crystal	space group	case	functional	remark	result
diamond cubic Si	Fd-3m	Ag on Si's site next to interstitial H, net spin 2 μB at charge 0 and 1 μB at charge -1	r2SCAN	the spin is unsure	mass-weighted atomic displacement between the relaxed 0 and -1 charge states 2.12 amu^½ Å; max. atomic displacement, 0/-1 0.14 Å
alpha-quartz SiO2	-	interstitial platinum, spin-polarized, total moment 1 μB at charge state +1 and 0 μB at charge state 0	r2SCAN	-	mass-weighted atomic displacement between the relaxed +1 and 0 charge states 8.69 amu^½ Å; max. atomic displacement, +1/0 0.43 Å
4H-SiC	#186	hydrogen–nitrogen complex (H_i–N_C), at the k site of C, total magnetic moment 1 μ_B for q = +1 and 0 μ_B for q = 0	DD-r²SCAN	one charge is never the lowest (negative U)	mass-weighted atomic displacement between the relaxed +1 and 0 charge states 1.19 amu^½ Å; max. atomic displacement, +1/0 0.25 Å
m-HfO2	-	phosphorus substitutional on oxygen, O site in a shell of 3 Hf, mean radius 2.08 Å, charge states +2 and +1 with net moments of 1 μB and 0 μB respectively, the +1 state being metastable	r2SCAN	it has rearranged away from the named sites; one charge is never the lowest (negative U)	mass-weighted atomic displacement between the relaxed +2 and +1 charge states 2.34 amu^½ Å; max. atomic displacement, +2/+1 0.19 Å
GaN	-	interstitial iridium, spin-polarized, total moment 1 μB at charge state +2 and 0 μB at charge state +1	DD-r²SCAN	one charge is never the lowest (negative U)	mass-weighted atomic displacement between the relaxed +2 and +1 charge states 1.59 amu^½ Å; max. atomic displacement, +2/+1 0.12 Å
β-Si3N4	-	iridium substitutional on silicon, spin-polarized, total moment 1 μB at charge state 0 and 2 μB at charge state -1	r2SCAN	the spin is unsure	mass-weighted atomic displacement between the relaxed 0 and -1 charge states 1.61 amu^½ Å; max. atomic displacement, 0/-1 0.14 Å
β-Ga2O3	C2/m	As on O's site, on the O site with 3 Ga neighbours at a mean 1.91 Å, net spin 0 μB at charge +1 and 1 μB at charge 0, in a metastable form at charge +1	HSE06	one charge is never the lowest (negative U)	mass-weighted atomic displacement between the relaxed +1 and 0 charge states 4.96 amu^½ Å; max. atomic displacement, +1/0 0.71 Å